O interstitial defect in a low-density amorphous InGaZnO4 network (4.75 g cm⁻³), site with a peroxide configuration at q = 0, one O bonded to two In (2.17, 2.25 Å), the other to Zn (2.09 Å) and In (2.16 Å) | HSE06 hybrid DFT (remark: a learned potential made the glass; not checked against measurements, and a related check on crystals missed; a single hole may be bound too weakly; one site in one model; includes a lasting rearrangement of the glass) | effective two-electron correlation energy (U_eff) -1.03 eV
V_O defect in the interface region of a-HfO2 on a-Al2O3, a-HfO2 side, 0.5 Å from interface 2, local coordination 1 Al + 3 Hf | r2SCAN meta-GGA (remark: one site in one model; the same calculation in HSE06 missed its lab check) | effective correlation energy U_eff at charge state 0 1.19 eV
V_N near the interfaces of SiO2 on polar-terminated GaN, 1.3 Å inside GaN from its Ga-polar (0001) interface with SiO2 (interface 1), bonded to 4 Ga | TASK (remark: one site in one model; the defect moves or rebonds away from this site; includes a wider rearrangement of the stack; not converged with the cell's size; the same calculation in HSE06 missed its lab check) | effective correlation energy U_eff at charge state +2 -0.22 eV | effective correlation energy U_eff at charge state +1 0.88 eV
molecular O2 trapped interstitially in an amorphous In/Ga/Zn oxide, In:Ga:Zn = 2:1:1, at the edge of a void, settling at charge 0 as a triplet O2 molecule attached by a 2.43 Å O–In bond, the remaining O having zero metal coordination | r2SCAN meta-GGA (remark: a learned potential made the glass; not checked against measurements, and a related check on crystals missed; one site in one model) | effective two-electron correlation energy (U_eff) 0.44 eV
interstitially incorporated O2 molecule in amorphous indium-gallium oxide (In:Ga molar ratio of 1:1), at a void-edge site hosting molecular O2 (S = 1) at q = 0, neither O coordinated to a metal | HSE06 hybrid DFT (remark: a learned potential made the glass; not checked against measurements, and a related check on crystals missed; one site in one model) | effective two-electron correlation energy (U_eff) 0.04 eV
N occupying the oxygen site in amorphous 2:3:1 In-Ga-Zn oxide, O site, d(Ga–O) = 1.83, 1.87 Å and d(In–O) = 2.16 Å in the defect-free cell | HSE06 (relaxed in HSE06) (remark: a learned potential made the glass; not checked against measurements, and a related check on crystals missed; one site in one model) | effective two-electron correlation energy (U_eff) -0.21 eV
O vacancy near the monoclinic-HfO2(001)/amorphous-SiO2 interface, 0.2 Å into the monoclinic HfO2 from interface 1, at a site bonded to 2 Hf + 1 Si | TASK (remark: one site in one model; the same calculation in HSE06 missed its lab check) | effective correlation energy U_eff at charge state 0 2.44 eV | effective correlation energy U_eff at charge state -1 0.70 eV
N-doped amorphous Ga-Zn-O (one N_O, Ga:Zn = 1:2), O site originally coordinated by Ga (1.85 Å) and three Zn (1.97, 2.02 and 2.12 Å) | HSE06 hybrid DFT (remark: a learned potential made the glass; not checked against measurements, and a related check on crystals missed; a single hole may be bound too weakly; one site in one model) | effective two-electron correlation energy (U_eff) 0.86 eV
O_i in a-In-Ga-Zn-O (In:Ga:Zn = 1:4:1), at a site where it rests at charge 0 as a peroxide ion, with O bonded to Ga at 1.89 Å, In at 2.11 Å, and O bonded to Ga at 1.94 Å, Zn at 2.10 Å | HSE06 hybrid DFT (remark: a learned potential made the glass; not checked against measurements, and a related check on crystals missed; a single hole may be bound too weakly; one site in one model) | effective two-electron correlation energy (U_eff) -0.23 eV
N-doped amorphous In-Ga-O (one N_O, In:Ga = 1:5), Ga–O bond distances of 1.87, 1.91 and 1.92 Å at this oxygen site before the defect is introduced | r2SCAN meta-GGA (remark: a learned potential made the glass; not checked against measurements, and a related check on crystals missed; a single hole may be bound too weakly; one site in one model) | effective two-electron correlation energy (U_eff) 0.30 eV
interstitial O near the interfaces of the HfO2/SiO2/Si(001) structure, 0.6 Å into Si, measured from interface 1, the upper (001) Si face in contact with SiO2, 2 Si bonds (q = 0), 2 Si bonds (q = -2) | TASK (remark: one site in one model; not converged with the cell's size; the same calculation in HSE06 missed its lab check) | effective correlation energy U_eff at charge state -1 -4.14 eV
interstitial O in amorphous In-Ga-O with an In/Ga atomic ratio of 3/1, at a site where it rests at charge 0 as a peroxide ion, with O bonded to In at 2.18 Å, In at 2.20 Å, In at 2.37 Å, and O bonded to Ga at 2.14 Å, In at 2.19 Å | HISS (remark: a learned potential made the glass; not checked against measurements, and a related check on crystals missed; a single hole may be bound too weakly; one site in one model) | effective two-electron correlation energy (U_eff) -1.82 eV
O-site N dopant in a-Ga2O3, Ga–O bond distances of 1.84, 1.84 and 1.91 Å at this oxygen site before the defect is introduced | HISS (remark: a learned potential made the glass; not checked against measurements, and a related check on crystals missed; a single hole may be bound too weakly; one site in one model; may include the glass's own relaxation) | effective two-electron correlation energy (U_eff) 1.11 eV
N on O's site in amorphous Ga-Zn oxide (Ga:Zn = 1:5), mean over sites | HSE06 (relaxed in HSE06) (remark: a learned potential made the glass; not checked against measurements, and a related check on crystals missed) | effective two-electron correlation energy (U_eff) 0.29 eV
O_i in a-In-Ga-Zn-O (In:Ga:Zn = 4:1:1), at a site where it rests at charge 0 as a peroxide ion, with O bonded to In at 2.12 Å, Ga at 2.18 Å, and O bonded to Zn at 1.97 Å, In at 2.12 Å | HSE06 hybrid DFT (remark: a learned potential made the glass; not checked against measurements, and a related check on crystals missed; a single hole may be bound too weakly; one site in one model; includes a lasting rearrangement of the glass; a lower form of another sort isn't counted) | effective two-electron correlation energy (U_eff) -0.70 eV
missing nitrogen atom near the interface of Al0.25Ga0.75N coherently grown on GaN(0001), 1.0 Å deep in Al0.25Ga0.75N, from interface 1 (Ga-polar (0001) GaN against Al0.25Ga0.75N), 4-fold Ga coordinated | r2SCAN meta-GGA (remark: one site in one model; the same calculation in HSE06 missed its lab check) | effective correlation energy U_eff at charge state +2 -0.03 eV | effective correlation energy U_eff at charge state +1 2.57 eV | effective correlation energy U_eff at charge state 0 0.15 eV
O interstitial near the amorphous Al2O3/amorphous InGaZn4O7 interface, 2.5 Å from interface 2 in a-InGaZn4O7, bonded to 3 In for q = 0 and to 3 In for q = -2 | HSE06 hybrid DFT (remark: one site in one model; includes a wider rearrangement of the stack; the defect moves or rebonds away from this site; not converged with the cell's size; this method missed its lab check) | effective correlation energy U_eff at charge state -1 -0.74 eV
interstitial O in amorphous In-Zn-O with an In/Zn atomic ratio of 1/1, where, in charge state 0, a peroxide bond joins an O lying 2.12 Å from Zn and 2.19 Å from In to an O lying 2.25, 2.34 and 2.55 Å from three In atoms | HSE06 (relaxed in HSE06) (remark: a learned potential made the glass; not checked against measurements, and a related check on crystals missed; one site in one model; includes a lasting rearrangement of the glass) | effective two-electron correlation energy (U_eff) -1.04 eV
O_i in a-In-Ga-Zn-O (In:Ga:Zn = 2:1:2), site relaxing to a peroxide at q = 0, with O–Ga = 1.98 Å and O–In = 2.24 Å on one O, O–Zn = 1.95 and 1.99 Å on the other | HSE06 hybrid DFT (remark: a learned potential made the glass; not checked against measurements, and a related check on crystals missed; a single hole may be bound too weakly; one site in one model; a lower form of another sort isn't counted) | effective two-electron correlation energy (U_eff) -1.27 eV
a Si vacancy near the interface of SiO2 on Si(110), 4.7 Å into the Si from interface 1, at a site bonded to 4 Si | r2SCAN meta-GGA (remark: one site in one model; a nearby site is lower; a lower state of another sort isn't counted; the same calculation in HSE06 missed its lab check) | effective correlation energy U_eff at charge state +1 0.07 eV | effective correlation energy U_eff at charge state 0 0.74 eV
an interstitial O2 molecule in amorphous In-Ga oxide (In:Ga = 2:1), at a site beside a void where it rests at charge 0 as a triplet O2 molecule, with O bonded to Ga at 2.33 Å, and O bonded to In at 2.41 Å | DD-PBE0 (remark: a learned potential made the glass; not checked against measurements, and a related check on crystals missed; one site in one model; includes a lasting rearrangement of the glass) | effective two-electron correlation energy (U_eff) 1.01 eV
N occupying the oxygen site in amorphous 10:1:1 In-Ga-Zn oxide, O site originally coordinated by four In atoms at 2.15, 2.15, 2.21 and 2.21 Å | HISS (remark: a learned potential made the glass; not checked against measurements, and a related check on crystals missed; a single hole may be bound too weakly; one site in one model) | effective two-electron correlation energy (U_eff) 0.05 eV
O_i in a-In-Ga-Zn-O (In:Ga:Zn = 3:1:1), site where the 0 charge state forms a peroxide anion, one O coordinated to three In at 2.26, 2.29 and 2.31 Å, the other to two In at 2.27 and 2.28 Å | HSE06 hybrid DFT (remark: a learned potential made the glass; not checked against measurements, and a related check on crystals missed; a single hole may be bound too weakly; one site in one model) | effective two-electron correlation energy (U_eff) -0.40 eV
N-doped amorphous In-Zn-O (one N_O, In:Zn = 5:1), In–O bond distances of 2.04, 2.11 and 2.15 Å at this oxygen site before the defect is introduced | HSE06 hybrid DFT (remark: a learned potential made the glass; not checked against measurements, and a related check on crystals missed; a single hole may be bound too weakly; one site in one model) | effective two-electron correlation energy (U_eff) 0.68 eV
O interstitial near the amorphous SiO2/amorphous InGaZnO4 interface, 0.4 Å into the amorphous InGaZnO4 from interface 2, bonded to 1 O + 1 Si at charge +1, bonded to 1 Si + 1 Zn at charge -2 | TASK (remark: one site in one model; the defect moves or rebonds away from this site; the same calculation in HSE06 missed its lab check) | effective correlation energy U_eff at charge state 0 0.77 eV
interstitial H near the interface of GeO2 on Ge(001), 0.8 Å into the amorphous GeO2 from interface 1, bonded to 1 O at charge +1, bonded to 1 O at charge -1 | HSE06 hybrid DFT (remark: one site in one model; includes a wider rearrangement of the stack; the H stays a proton, with its electrons on the stack's own atoms; this method missed its lab check) | effective correlation energy U_eff at charge state 0 -0.48 eV
Ga vacancy near the interface of Al2O3 on GaN(0001), 4.2 Å inside GaN from its N-polar (000-1) interface with Al2O3 (interface 2), bonded to 4 N | r2SCAN meta-GGA (remark: one site in one model; the same calculation in HSE06 missed its lab check) | effective correlation energy U_eff at charge state -1 0.35 eV | effective correlation energy U_eff at charge state -2 0.41 eV
oxygen vacancy near the HfO2/Si(001) interface, bottom Si(001)/a-HfO2 interface #2, 6.6 Å into the a-HfO2, site bonded to 3 Hf | r2SCAN meta-GGA (remark: one site in one model; a lower structure may be missing; the same calculation in HSE06 missed its lab check) | effective correlation energy U_eff at charge state +1 -0.13 eV
SiO2 layer on Si0.5Ge0.5(001) strained to match silicon in-plane, Si dangling bond (backed by two Si and one Ge, a model of the Pb1 centre) near the interface, 1.0 Å from interface 1 on the Si0.5Ge0.5 side | TASK (remark: one site in one model; the same calculation in HSE06 failed its lab check on Si and SiC) | effective correlation energy U_eff at charge state 0 1.01 eV
N on O's site in amorphous In-Zn oxide (In:Zn = 2:1), at an O site originally bonded to In at 2.05 Å, In at 2.11 Å, In at 2.13 Å | HISS (remark: a learned potential made the glass; not checked against measurements, and a related check on crystals missed; a single hole may be bound too weakly; one site in one model) | effective two-electron correlation energy (U_eff) 0.80 eV
H interstitial near the amorphous HfO2/amorphous InGa3Zn2O8 interface, depth of 3.4 Å in amorphous HfO2 from interface 2, 1 O neighbor(s) in charge state +1, 2 Hf neighbor(s) in charge state -1 | TASK (remark: one site in one model; the same calculation in HSE06 missed its lab check) | effective correlation energy U_eff at charge state 0 -3.67 eV
V_Si near the interface of 4H-SiC with SiO2 on both polar c-plane faces, SiO2 on carbon-face (000-1) 4H-SiC, site in the SiC 3.8 Å away from interface 2, with 4 nearest-neighbour C | HSE06 hybrid DFT (remark: one site in one model; the defect moves or rebonds away from this site; this method missed its lab check) | effective correlation energy U_eff at charge state +1 0.75 eV | effective correlation energy U_eff at charge state 0 0.16 eV | effective correlation energy U_eff at charge state -1 0.30 eV